First-principles data

| formula | symmetry | system | functional | remark | result |
|---|---|---|---|---|---|
| gas-phase reaction WOF2 → WF2 + O | - | - | optB88-vdW//PBE0-D3(BJ) | not checked against measurements; spin-orbit coupling is treated only roughly; a ground state's spin is unsure | ΔH_298K of reaction 783.4 kJ mol⁻¹ |
| MgO | Fm-3m | vacancy of Mg next to interstitial H, charge 0, spin 1/2, about C4v symmetry, nucleus: Mg with 6 O at 2.01 to 2.23 Å, 2.23 Å from the atom with the most spin | HSE06 | HSE06, which gave the structure, may spread the hole too far; the isotropic part lacks core polarization | isotropic HFCC of magnesium-25 5.64 MHz; b(²⁵Mg) = (A∥ − a)/2 -0.81 MHz |
| an O vacancy near the interface of amorphous HfO2 on amorphous Al2O3 | - | 0.1 Å into the amorphous Al2O3 from interface 1, total charge 0, reaction: the O vacancy + H2 → 2 H on its cations | HISS | one path at one site in one model; may include a change elsewhere in the stack; not checked against measurements | final-state energy relative to the isolated neutral site and gas-phase H2 -1.79 eV |
| cubic In2O3 | - | indium-site tungsten, substituting at Wyckoff site 24d with 6 O around it at a mean 2.19 Å, best-case growth environment for doping, W and In chemical potentials -0.2 and -0.02 eV versus their elemental reservoirs | r2SCAN with HSE06 band edges + a polaron self-interaction correction | a lower state may be missing; not checked against measurements | energy of formation for net charge +2 with the electron chemical potential at the VBM -5.70 eV |